{"compound": "wolframite-type TaScO4", "method": "DFT (PBEsol)", "mean relative phonon linewidth at 300 K (BTE, PBEsol) [%]": 1.8, "lowest directional lattice thermal conductivity at 300 K (PBEsol) [W/(m·K)]": 5.98, "lattice thermal conductivity anisotropy ratio (max/min) at 300 K in PBEsol": 1.8, "lattice thermal conductivity along the most conductive direction at 300 K from the Boltzmann transport equation with PBEsol [W/(m·K)]": 10.52, "phonon mean free path at 50% cumulative lattice thermal conductivity at 300 K (BTE, PBEsol) [nm]": 36.0, "average κL at 300 K without isotope scattering (PBEsol, phonon BTE) [W/(m·K)]": 8.38}
{"compound": "cubic ZrOS", "method": "DFT (PBEsol)", "mean relative phonon linewidth at 300 K (BTE, PBEsol) [%]": 0.7, "lowest directional lattice thermal conductivity at 300 K (PBEsol) [W/(m·K)]": 8.60, "ratio of highest to lowest directional lattice thermal conductivity at 300 K from the Boltzmann transport equation with PBEsol": 1.00, "lattice thermal conductivity along the most conductive direction at 300 K from the Boltzmann transport equation with PBEsol [W/(m·K)]": 8.58, "phonon mean free path at 50% cumulative lattice thermal conductivity at 300 K (BTE, PBEsol) [nm]": 31.9, "average κL at 300 K without isotope scattering (PBEsol, phonon BTE) [W/(m·K)]": 8.80}